{"compound": "α-cristobalite SiO2(101) with 4.9 single silanols per nm²", "system": "band of the bend of OH bonded to Hf and Zr (mixed with the Zr-O stretch of OH bonded to Hf and Zr; the 3rd highest in wavenumber of 3 such; one mode per cell) at the reacting site after the step Zr-O-H* + HfCl4 → Zr-O-HfCl3* + HCl (earlier: ZrCl4 binds at O-H and loses Cl as HCl, then H2O replaces the grafted group's Cl with OH, releasing HCl (three times)), 1.6 nm² cell", "method": "r²SCAN+rVV10", "remark": "the product may have lower forms", "contribution of the assigned motion to the band [%]": 53}
{"compound": "(2×1) Si(100) with Cl on every dimer atom, one each", "system": "etch step (*Si)2(*SiCl)SnCl + Cl(g) → Sn-Cl-Si, with the radical bridging the two atoms whose bond has parted (Cl• breaking the Sn-Si back bond, from the Sn side; Sn in place of the reacting Si atom), A = 1.18 nm² per surface cell", "method": "r²SCAN+rVV10", "remark": "this method missed its lab check on barriers; a barrierless path may exist; its electronic state is in doubt; other bonds change too; semilocal DFT tends to lower or remove radicals' barriers; the saddle may be that of another motion; without the halogen atom's spin-orbit coupling", "ETS − E_separated reactants [eV]": -0.26}
{"compound": "O vacancy near the interface of amorphous Al₂O₃ on single-layer WSe₂", "system": "at a depth of 1.7 Å in amorphous Al₂O₃ from interface 1, 3-fold coordinated by Al", "method": "TASK", "remark": "one site in one model; shallow levels aren't counted; a lower structure may be missing", "most stable charge state for EF at the valence band maximum of monolayer WSe₂ [e]": 2, "most stable charge state for EF at the CBM of single-layer WSe₂ [e]": 0.00}
{"compound": "HfZrO4", "space_group": "Pc", "system": "F on O's site next to W on Hf's site, polar orthorhombic phase, Hf and Zr in alternate (001) planes, charge 0, spin 3/2, on the O site with 2 Hf and 1 Zr at a mean 2.11 Å, about C1 symmetry, nucleus: W with 5 O at 2.04 to 2.16 Å and 1 F at 2.20 Å, part of the defect and with the most spin", "method": "DD-PBE0 on HSE06 geometries", "atomic spin population (Voronoi partitioning) [electrons]": 2.175}
{"compound": "InAl3P4", "space_group": "P-43m", "system": "interstitial Cr, an ordered alloy", "method": "DD-RSH-CAM", "remark": "this charge state isn't settled", "nearest-neighbor Cr-P distance (charge state +2) [angstrom]": 2.39, "nearest-neighbor Cr-P distance (charge state +1) [angstrom]": 2.50, "nearest-neighbor Cr-P distance (charge state 0) [angstrom]": 2.49}
{"compound": "In-Ga-Zn oxide (amorphous, 1:1:4 metal atomic ratio)", "system": "O atom (bonded to 1 In, 1 Ga and 1 Zn; 2.72 Å from the defect) at an O vacancy with one H 3.0 Å away (charge -1; as H on metal; the missing O was bonded to 1 In and 2 Zn; the metals nearest to the vacant site are In at 1.5 Å, Zn at 1.7 Å, Zn at 2.6 Å, Ga at 3.1 Å and Zn at 3.1 Å)", "method": "r2SCAN", "remark": "not checked against measurements; a learned potential made the glass; metals trap two of the electrons, and in HSE06 such forms are almost never as stable as charge +1; without the cell's charged background, about 0.2 eV higher per unit of positive charge; with the core hole its sign may differ", "initial-state O 1s core-level shift (CLS) from the mean O binding energy in the defect-free film [eV]": -0.34, "initial-state O 1s core-level binding energy shift relative to the same atom in the defect-free structure [eV]": -0.18}
{"compound": "β-Si3N4(0001) with 6.0 NH2 and 6.0 NH per nm²", "system": "reaction N-H* + SiH2Me2 → N-SiHMe2* + H2 (first ligand exchange), 1.50 nm² cell", "method": "HSE06-D3(BJ)//r²SCAN+rVV10 with a CCSD(T) cluster correction", "remark": "not checked against measurements", "adsorption energy E_ads of the reactant (negative = exothermic) [eV]": -0.39, "energy of the separated products relative to the separated reactants [eV]": -0.81, "reaction energy from isolated reactants to adsorbed products (before desorption) [eV]": -0.88, "ΔE_des (gaseous product) [eV]": 0.07}
{"compound": "Ge(100)-(2×1), with one OH and one H on each dimer, and every OH on the same side of the row", "system": "N atom (in C9H17N2Zr; bonded to 2 C and Zr; accepting an H bond from O; one of 2 alike) of the adsorbed product of the step O-H* + ZrCp(NMe2)3 → O-Zr(C5H5)(NMe2)2* + HNMe2, coverage 0.78 per nm²", "method": "PBEsol ΔSCF on r²SCAN+rVV10 geometries", "remark": "its lab check passed, but had no case like this; the product may have lower forms", "N 1s BE (vs. E_vac of the adsorbate-free surface, one-point calibration to experiment) [eV]": 402.51}
{"compound": "elementary step Ir(MeNC(Me)NMe)(CO)₂* → Ir(CH₃NC(CH₃)NCH₂)(CO)₂* + H* on an Si-precovered (7.4 nm⁻²) Ir(111) slab", "system": "1.61 nm² cell, Me-amd: N,N'-dimethylacetamidinate", "method": "optB88-vdW//rev-vdW-DF2", "remark": "the same calculation in rev-vdW-DF2 missed its lab check on clean surfaces' barriers; the surface itself rearranges", "forward activation barrier from the adsorbed reactant [eV]": 1.17, "Ea,app (from the gas-phase reactant) [eV]": -1.94}
{"compound": "polar o-ZrO₂ with 6.25% of the cations replaced by In and 1.56% of the O sites left vacant as compensation", "system": "(111) epitaxial film, biaxial strain of 0%, alloy modelled by one Zr₃₀In₂O₆₃ SQS, spatially uniform switching via a tetragonal structure", "method": "r²SCAN+rVV10", "remark": "not checked against measurements", "barrier height for polarization switching [meV per formula unit]": 29.7, "end-point energy difference of the switching path (final minus initial) at fixed dopant arrangement [meV per formula unit]": 0.6, "Ps = ΔP/2 along the c axis [μC/cm2]": 49.6, "Ps along the film normal [μC/cm2]": 28.9}
{"compound": "dissociation of SiH₂I₂* into SiH₂I* and I* on the Si-terminated NiSi₂(111) surface precovered with 15.6 Si atoms/nm²", "system": "lateral cell area: 1.15 nm²", "method": "harmonic transition-state theory on rev-vdW-DF2", "remark": "this method missed its lab check on clean surfaces' barriers", "log10(k1/s⁻¹), forward step, T = 200 °C": 8.7, "log10(k1/s⁻¹), forward step, T = 300 °C": 9.4, "log10(k1/s⁻¹), forward step, T = 400 °C": 9.8, "log10 of the reactive uptake coefficient per gas-surface collision at T = 300 °C": -3.4}
{"compound": "B at the Σ17 (530)[001] STGB in bcc W", "system": "0.88 nm² per solute atom", "method": "PBEsol", "remark": "only its sign in r2SCAN was checked against measurements", "Rice-Wang embrittlement energy per solute atom, signed negative for embrittlers and positive for cohesion enhancers, solute at its lowest-energy site on either fracture surface [eV]": 0.03}
{"compound": "the reaction Cu(hfac)(cod)* → Cu(CF3C(O)CC(CF3)O)(cod)* + H* on Al-terminated θ-CuAl2(001) precovered with 21.9 Cu per nm²", "system": "1.83 nm² cell, cod: 1,5-cyclooctadiene, hfac: hexafluoroacetylacetonate", "method": "RPBE//rev-vdW-DF2", "remark": "the barrier may be far too high, as the path may not begin at the reactant's lowest pose; counts from the reactant's rearranged layer; the top may be too high, as its layer is in a higher form than the reactant's; the layer is metastable", "Ea,app (from the gas-phase reactant) [eV]": 1.46}
{"compound": "A-lanthanum oxide", "system": "Y_La–Al_La, charge -1, spin 1/2, about Cs symmetry, nucleus: O with 1 Y at 2.20 Å and 3 La at 2.34 to 2.43 Å, 2.2 Å from the atom with the most spin, mean of 2 alike", "method": "r²SCAN on HSE06 geometries", "¹⁷O quadrupolar coupling constant CQ [MHz]": 0.72, "atomic spin population (Voronoi partitioning) [electrons]": 0.068}
{"compound": "nitrogen dangling bond with two Si back-bond neighbors near the interface between nitrided SiO₂ and Si(110)", "system": "0.3 Å into the amorphous SiO2 from interface 2, total charge 0, reaction: N-H + H′2 → N-H′ + HH′", "method": "r²SCAN+rVV10", "remark": "one path at one site in one model; the same calculation in HSE06 missed its lab check", "initial-state energy relative to the isolated neutral passivated site and gas-phase H₂ [eV]": 0.18, "energy of the activated complex (ref. charge-neutral passivated site alone and free H₂) [eV]": 3.41, "energy of the final state with respect to the neutral passivated site alone and a free H₂ molecule [eV]": 0.18}
{"compound": "amorphous In-Ga oxide (In:Ga = 2:1)", "system": "H atom (of a hydroxyl; nearest O at 1.006 and 1.57 Å; its O has In at 2.09 Å (which has 7 O), In at 2.19 Å (6 O), In at 2.36 Å (6 O)) at interstitial H (charge +1; as a hydroxyl; nearest metals In at 2.3 Å, In at 2.5 Å, In at 2.8 Å, In at 2.8 Å and In at 2.8 Å)", "method": "HSE06 on r²SCAN geometries", "remark": "such values missed their lab check, which had only other elements; a learned potential made the glass", "²H quadrupole coupling C_Q (eQV_zz/h) [MHz]": 0.175, "ηQ": 0.05}
{"compound": "amorphous oxide of In and Zn in the atomic ratio 2:1", "system": "O atom (bonded to 3 In and 1 Zn; 3.71 Å from the defect) at an O vacancy holding one H (charge +1; as H on metal; the missing O was bonded to 3 In and 1 Zn; nearest metals In at 2.0 Å, Zn at 2.2 Å, In at 2.2 Å, In at 2.7 Å and Zn at 3.3 Å)", "method": "LAK on r²SCAN geometries", "remark": "such values missed their lab check; a learned potential made the glass", "nuclear quadrupole coupling constant C_Q of ¹⁷O [MHz]": 3.02}
{"compound": "clean Ru(0001) surface", "system": "band of the antisymmetric Co-C stretch of CH bonded to two C and Co (one mode per cell) at the reacting site after the step CoCp(CO)2 → Co(C5H5)(CO)* + CO*, A_cell = 1.0 nm²", "method": "rev-vdW-DF2", "remark": "not checked against measurements; the product may have lower forms", "out-of-plane IR intensity per cell [km/mol]": 0.0}
{"compound": "Zn on Al's site near the interface of amorphous Al2O3 on amorphous InGaZn4O7", "system": "5.1 Å into the amorphous Al2O3 from interface 2, at a site bonded to 5 O", "method": "HSE06", "remark": "one site in one model", "net spin moment, q = 0 [Bohr magnetons]": 1, "d_min of the Zn atom (bond to O, q = 0) [angstrom]": 1.936, "intrinsic atomic orbital (IAO) partial charge of Zn in charge state 0 [e]": 1.57, "Hirshfeld spin on the main spin-bearing atom, O, q = 0 [Bohr magnetons]": 0.45}
{"compound": "2H-MoSe₂:V (P63/mmc, [V] = 6.7×10²⁰ cm⁻³, 4.17% of Mo sites)", "system": "layered bulk, neutral dopants in a periodic supercell, undoped r2SCAN+rVV10 lattice parameters, without SOC", "method": "TASK on r²SCAN+rVV10 geometries", "remark": "the same calculation in HSE06 missed its lab check", "calculated dopant-induced band-gap change ΔEg between host-derived band edges [eV]": -0.052}
{"compound": "gaseous SeMe(NiPr2)", "system": "name: (diisopropylamido)(methyl)selenium", "method": "PBE0-D3(BJ)//ωB97X-D3(BJ)", "remark": "not checked against measurements", "vertical ionization potential [eV]": 7.63, "adiabatic electron affinity EA_ad (anion fragments into a weakly bound complex) [eV]": 0.21, "VDE of the anionic complex of weakly interacting fragments [eV]": 2.06}
{"compound": "the gas-phase ligand exchange Pt(CH2CHCH2)2 + SiCl(CH3)3 → Pt(CH2CHCH2)Cl + Si(CH2CHCH2)(CH3)3", "method": "transition-state theory with Eckart tunneling on r²SCAN-D4//ωB97X-D3(BJ)", "remark": "not checked against measurements; part of the path wasn't followed, so the barrier may be higher", "log10 of the high-pressure-limit rate constant (cm³ molecule⁻¹ s⁻¹) at 100 °C": -32.4, "log10 of the high-pressure-limit rate constant (cm³ molecule⁻¹ s⁻¹) at 200 °C": -28.8, "log10 of the high-pressure-limit rate constant (cm³ molecule⁻¹ s⁻¹) at 300 °C": -26.5, "log10 of the high-pressure-limit rate constant (cm³ molecule⁻¹ s⁻¹) at 400 °C": -24.8}
{"compound": "Cl on O's site in amorphous In-Ga-Zn oxide (In:Ga:Zn = 3:1:1)", "system": "mean over sites", "method": "HSE06", "remark": "a learned potential made the glass; not checked against measurements; a lower hop is often missed; one hop doesn't show how mobile it is", "lowest single-jump migration energy of Cl (charge +1) [eV]": 1.76}
{"compound": "the reaction Sc(Me-amd)Cp2* → Sc(CH3NC(CH3)NCH2)Cp2* + H* on Al/Sc-terminated Al3Sc(111) precovered with 2.0 Me-amd per nm²", "system": "2.03 nm² cell, Me-amd: N,N'-dimethylacetamidinate", "method": "harmonic transition-state theory on r²SCAN+rVV10//rev-vdW-DF2", "remark": "the same calculation in rev-vdW-DF2 missed its lab check on clean surfaces' barriers; may be too fast, as any rise to the separated fragments isn't counted", "log10(k1/s⁻¹), forward step, T = 200 °C": -1.5, "log10(k1/s⁻¹), forward step, T = 300 °C": 0.9, "log10(k1/s⁻¹), forward step, T = 400 °C": 2.6, "log10 of the reactive sticking probability at 300 °C, assuming no blocking by the layer": -10.3}